We ran r2SCAN+U+rVV10 on V6O5F19 [P1, #1] and found that its hole density of states mass is 7.6 m_e, its effective density of valence states at 300 K is 5.2e+20 per cm³ and its distance to the next valence band of its spin is 1.46 eV.

We ran r2SCAN+rVV10 on AuAsSe [P21/c, #14] and found that its hole density of states mass is 1.1 m_e, its effective density of valence states at 300 K is 2.9e+19 per cm³ and its distance to the next valence band is 0.05 eV.

We ran r2SCAN+rVV10 on ZnAu2F8 [C2/m] and found that its hole density of states mass is 9.4 m_e, its effective density of valence states at 300 K is 7.2e+20 per cm³ and its distance to the next valence band is 0.01 eV.

When KFe2Br8 [C2/m] is calculated with r2SCAN+U+rVV10, the hole density of states mass is 5.0 m_e, the effective density of valence states at 300 K is 2.8e+20 per cm³ and the distance to the next valence band of its spin is 0.02 eV.

We ran r2SCAN+rVV10 on ThS2Cl2 [C2/m, #12] and found that its hole density of states mass is 9.4 m_e, its effective density of valence states at 300 K is 7.2e+20 per cm³ and its distance to the next valence band is 0.53 eV.

When V3O7(OH) [P21/m, #11] is calculated with r2SCAN+rVV10, the hole density of states mass is 7.3 m_e, the effective density of valence states at 300 K is 4.9e+20 per cm³ and the distance to the next valence band is 0.00 eV.

We ran r2SCAN+rVV10 on Ga2AlTe3 [C2/m, #12] and found that its hole density of states mass is 1.1 m_e, its effective density of valence states at 300 K is 2.7e+19 per cm³ and its distance to the next valence band is 0.13 eV.

We ran r2SCAN+rVV10 on SrHg2Br6 [C2/m, #12] and found that its hole density of states mass is 0.98 m_e, its effective density of valence states at 300 K is 2.4e+19 per cm³ and its distance to the next valence band is 0.27 eV.

We ran r2SCAN+U+rVV10 on Mn2Br3F [C2/m, #12] and found that its hole density of states mass is 5.0 m_e, its effective density of valence states at 300 K is 2.8e+20 per cm³ and its distance to the next valence band of its spin is 0.21 eV.

We ran r2SCAN+rVV10 on NaTaOCl4 [C2, #5] and found that its hole density of states mass is 12 m_e, its effective density of valence states at 300 K is 1e+21 per cm³ and its distance to the next valence band is 0.06 eV.

When Y2AtBr2 [C2/m, #12] is calculated with r2SCAN+rVV10, the hole density of states mass is 11 m_e, the effective density of valence states at 300 K is 9.4e+20 per cm³ and the distance to the next valence band is 0.20 eV.

We ran r2SCAN+rVV10 on TbUSe4 [C2/m] and found that its hole density of states mass is 1.9 m_e, its effective density of valence states at 300 K is 6.5e+19 per cm³ and its distance to the next valence band of its spin is 0.09 eV.